r²SCAN predicts that LiGeB6 in Cmce has a shear modulus of 140 GPa and a Young's modulus of 326 GPa.
r2SCAN+U predicts that vanadium(II) phosphate in R-3m has a shear modulus of 89 GPa and a Young's modulus of 225 GPa.
r²SCAN predicts that ScIr2Si2 in I4/mmm has a shear modulus of 102 GPa and a Young's modulus of 261 GPa.
r2SCAN+rVV10 predicts that RbTaMoSe2S2 in Pmm2 has a shear modulus of 28 GPa and a Young's modulus of 70 GPa.
r²SCAN gives HgBe4Te5 in C2 a shear modulus of 34 GPa and a Young's modulus of 84 GPa.
r2SCAN+rVV10 predicts that Si3O5S in C2/m has a shear modulus of 11 GPa and a Young's modulus of 29 GPa.
r²SCAN gives spinel CuRh2S4 in Fd-3m a shear modulus of 37 GPa and a Young's modulus of 101 GPa.
r2SCAN+rVV10 predicts that Cs4In3AlSi2P8 in C2 has a shear modulus of 21 GPa and a Young's modulus of 52 GPa.
r2SCAN+rVV10 gives neodymium ditelluride in P4/nmm a shear modulus of 28 GPa and a Young's modulus of 73 GPa.
r²SCAN gives CsRaBiTeO6 in P42/mmc a shear modulus of 67 GPa and a Young's modulus of 169 GPa.
r2SCAN+rVV10 gives Na17Li3H2(CH3)2(CN2)8 in P1 a shear modulus of 21 GPa and a Young's modulus of 52 GPa.
r2SCAN+U predicts that ZnV2O4 in I41/a has a shear modulus of 72 GPa and a Young's modulus of 191 GPa.
r2SCAN+rVV10 gives Ca3CdZnAs2S2 in P21/m a shear modulus of 40 GPa and a Young's modulus of 98 GPa.
r²SCAN predicts that AcAl4 in Imma has a shear modulus of 41 GPa and a Young's modulus of 101 GPa.
r²SCAN gives KCuPtS3 in P-31m a shear modulus of 30 GPa and a Young's modulus of 78 GPa.
r2SCAN+rVV10 predicts that La3AgSb2Te2 in I212121 has a shear modulus of 28 GPa and a Young's modulus of 72 GPa.